{"compound": "unsupported (101) nanosheet comprising 8 cationic layers of orthorhombic Pca21-Hf₀.₅Zr₀.₅O₂", "system": "spontaneous polarization along c, Hf/Zr/Hf/Zr plane sequence, top and bottom surfaces each with 3 NH₃ added per 37 Å²", "method": "r²SCAN+rVV10", "remark": "not checked against measurements; it may have no barrier to the lower form; only metastable", "cation layer 7 effective coordination number (layers numbered from the +P face)": 6.3, "cation layer 8 effective coordination number (layers numbered from the +P face)": 6.4}